Simulation summary

formula, symmetry, case, method, remark, result
Lu2MnO4, Cccm, -, r2SCAN+U, -, formation energy from the elements -3.13 eV/atom
ScGe3As5, P3m1, -, r2SCAN+rVV10, -, cell volume per atom 22.6 Å^3/atom
copper(II) oxide, P4_2/mmc, -, a test of r2SCAN+U's magnetic order (no splitting calculated), not an altermagnet, average altermagnetic spin splitting (HSE06) 0.000 eV
Ag2Cu3O6, C2/m, -, DFT (r2SCAN), the magnetic order is undecided, largest atomic magnetic moment 0.18 μ_B; J_s 0.08 T; abs((N_↑ − N_↓)/(N_↑ + N_↓)) at E_F 40 %; magnetic energy difference ΔE = E_other − E_FM (lowest-energy other order) 0.0 meV per magnetic atom
Ni2MoO6, P-31m, -, r2SCAN+U, -, density ρ 5.90 g cm⁻³; decomposition energy (negative if stable) 168 meV/atom; N(E_F) 0.49 per eV per atom
FeCo2Sn3, Cmmm, "double counting: fixed, bands: pbesol, kelvin: 600", "PBEsol+DMFT at 600 K with a fixed double counting, paramagnetic", -, calculated paramagnetic-phase band gap from dynamical mean-field theory 0.0 eV; DMFT mass enhancement 3.29; γ_DMFT per f.u. 107.5 mJ/(mol K²); largest long-lived local moment along one axis in paramagnetic DMFT 1.91 μ_B; largest instantaneous local magnetic moment along one axis from DMFT 2.32 μ_B
La5Th8PuAm, P3m1, -, r2SCAN+rVV10, -, density ρ 10.37 g cm⁻³; decomposition energy (negative if stable) 28 meV/atom; E_coh per atom 5.20 eV/atom; N(E_F) 1.23 per eV per atom
Y2CoVN4, P2_1/c, -, DFT (r2SCAN), -, cell volume per atom 11.6 Å^3/atom